Simulation summary

1. Ca2Au7Zn (P-4m2): r2SCAN (remark: metallic, and in good metals electrons carry most of the heat) Pugh ratio (K/G) 9.55, longitudinal acoustic velocity 2.95 km/s, transverse sound velocity 0.89 km/s, mean sound velocity vm 1.02 km/s, characteristic Debye temperature Θ 110 K, glass limit of κ_lat 0.35 W m⁻¹ K⁻¹
2. Cr2IrAl2B2 (Cmmm): r2SCAN n(B 2p) per atom summed over filled states 2.5, barycentre of the filled part of the B 2p band referenced to the Fermi energy -5.46 eV
3. Nb5Ru10ZnB4 (P4/m): r2SCAN ρλ product along the least favorable axis 38.5 ×10⁻¹⁶ Ω m²
4. CsRb6KO (P1): r2SCAN density of states at the Fermi level 0.63 per eV per atom